Calculations on an O atom (bonded to 2 In and 1 Ga; 3.39 Å from the defect) at an O vacancy holding one H (charge -1; as H on metal; the missing O was bonded to 1 In, 1 Ga and 1 Zn; nearest metals Zn at 1.6 Å, Ga at 2.0 Å, In at 2.5 Å, Ga at 3.2 Å and Zn at 3.7 Å) in low-density a-InGaZnO4 model with ρ = 4.75 g·cm⁻³ with r2SCAN meta-GGA (remark: such values missed their lab check; a learned potential made the glass; metals trap two of the electrons, and in HSE06 such forms are almost never as stable as charge +1) yield a quadrupole coupling C_Q of ¹⁷O of 5.64 MHz and a field-gradient asymmetry η of 0.60.